Crystal; Case; Theory; Remark; Mean initial-state chemical shift in O 1s binding energy with respect to the same sites in the defect-free host [eV]
a-InGaZnO4 at a low density of 4.75 g/cm³; "10 O atoms (those within 4 Å of the defect) at an O vacancy (charge 0; the missing O was bonded to 2 In and 1 Zn; nearest metals Zn at 1.6 Å, In at 1.9 Å, In at 2.5 Å, Ga at 3.0 Å and Ga at 3.5 Å)"; DFT-r2SCAN; "not checked against measurements; a learned potential made the glass"; 0.03